## Cs2MgI4 (I4/mmm), (100) surface, 5.8 Å film
DFT-HSE06 results
computed smallest direct gap: 4.313 eV

## ZnIn4P4S(11-20) surface (R3m, rhombohedral), t_film = 6.2 Å
WC results
computed smallest direct gap: 0.732 eV

## LaTaO4 (I41/a, tetragonal)
DFT-PBEsol results
computed smallest direct gap: 4.690 eV

## Ga5P4Sb (Cm, monoclinic)
mBEEF results
computed smallest direct gap: 1.188 eV

## Y2CBr2 (R-3m, rhombohedral), two-dimensional structure, N = 3 layers
LDA (VWN) results
computed smallest direct gap: 0.827 eV

## GaAl2P2Sb(010) surface (Cm, monoclinic), t_film = 10.0 Å
DFT-HSE06 results
computed smallest direct gap: 1.571 eV

## SiGe (C2/m, monoclinic)
HSE06@PBE results
computed smallest direct gap: 1.397 eV

## Ba3In2Bi4, (010) slab, with a thickness of about 7 Å, orientation given in the ordered crystal's own axes
DFT-HSE06 results
computed smallest direct gap: 0.497 eV

## ZnInNO (Pmc21), (010) surface, 11.6 Å film
DFT-r2SCAN results
computed smallest direct gap: 0.557 eV

## SrSiV2O8 (P-3), (10-10) surface, 4.6 Å film
WC results
computed smallest direct gap: 1.931 eV

## HfSn2Se6 (P-31m), sheet, 1 layer
HSE12s results
computed smallest direct gap: 1.442 eV

## Li2RaGeSe4(100) surface (I-42m, tetragonal), t_film = 10.5 Å
DFT-HSE06 results
computed smallest direct gap: 2.695 eV

## SnGe3 (Imm2), (010) surface, 13.7 Å film, hydrogen-capped
DFT-HSE06 results
remark: doubtful
computed smallest direct gap: 0.213 eV

## Pb5Sn2Se7(001) surface (C2/m, monoclinic), t_film = 9.5 Å
HISS results
computed smallest direct gap: 1.061 eV

## BeZn2Te3, (100) slab, film thickness ~8 Å, {110}-oriented with respect to the parent cubic axes, Se in place of the outermost Te
HISS results
computed smallest direct gap: 3.034 eV

## In2AlAs2Sb(100) surface (I-4m2, tetragonal), t_film = 4.3 Å
HISS+SOC results
computed smallest direct gap: 1.923 eV

## Rb2NaLaF6 (I4/m), (100) surface, 6.3 Å film
DFT-HSE06 results
computed smallest direct gap: 7.263 eV

## Sr2GeO4(010) surface (Fddd, orthorhombic), t_film = 7.8 Å
DFT-HSE06 results
computed smallest direct gap: 3.935 eV

## SrBiO2Br(010) surface (P21/m, monoclinic), t_film = 6.4 Å
DFT-HSE06 results
remark: doubtful: the cell's symmetry or starting geometry may have kept it from a lower structure
computed smallest direct gap: 4.260 eV

## CdHg4SeTe4(010) surface (Imm2, orthorhombic), t_film = 9.1 Å
DFT-HSE06 results
computed smallest direct gap: 1.327 eV

## MgHfAs2(11-20) surface (R3m, rhombohedral), t_film = 7.6 Å
DFT-r2SCAN results
computed smallest direct gap: 0.330 eV

## K2TlVSe4(001) surface (I-42m, tetragonal), t_film = 11.4 Å
DFT-HSE06 results
computed smallest direct gap: 1.879 eV

## CsGaP(100) surface (Immm, orthorhombic), t_film = 7.7 Å
DFT (LDA) results
computed smallest direct gap: 0.655 eV

## InAlSbAs (P3m1, trigonal)
HISS results
computed smallest direct gap: 0.914 eV